Within harmonic transition-state theory on optB88-vdW//rev-vdW-DF2, the reaction Ru(C2H5)Cp(CO)2* → Ru(C2H5)Cp(CO)* + CO* on Ru(0001) (remark: the same calculation in rev-vdW-DF2 missed its lab check on barriers) is found to have a log10 of the forward rate constant in s⁻¹ (200 °C) of 13.0, a log10 of the forward rate constant in s⁻¹ (300 °C) of 13.1, a log10 of the forward rate constant in s⁻¹ (400 °C) of 13.1, a log10 of the backward rate constant in s⁻¹ (300 °C, per site at unit coverages) of 6.4 and a log10 of the reaction probability per collision from the gas (300 °C) of 0.0.
Within harmonic transition-state theory on r²SCAN+rVV10//rev-vdW-DF2, the elementary step HCOOH* + O* → HCOO* + OH* on Mo(111) (remark: the same calculation in rev-vdW-DF2 missed its lab check on barriers) is found to have a log10 of the forward rate constant in s⁻¹ (200 °C, per site at unit coverages) of 12.8, a log10 of the forward rate constant in s⁻¹ (300 °C, per site at unit coverages) of 12.7, a log10 of the forward rate constant in s⁻¹ (400 °C, per site at unit coverages) of 12.6 and a log10 of the backward rate constant in s⁻¹ (300 °C, per site at unit coverages) of 7.8.